Simulation summary

With DFT-r2SCAN, we obtain for HfZrTiGeO8 (space group P222) (remark: doubtful) an electron effective mass of 2.65 mₑ.
Calculations on tetragonal PbTiO3 with DFT-PBE yield an εs of 33.2. As measured, it has a static permittivity of 200 (tetragonal perovskite, 298 K).
Calculations on the (111) facet of vacancy-ordered double perovskite Cs2ZrI6 (film thickness 13.3 Å) with HSE06@PBE yield a calculated direct gap Eg,dir of 3.101 eV.
With TPSS, we obtain for a neutral O vacancy defect (Vac_{O}) (site 3 of 3) in WIr3O8 (space group Immm) (24-atom host supercell, chemical potentials taken from the elemental phases) (remark: doubtful: it includes the strain energy of another functional's geometry) a defect formation energy of 4.12 eV.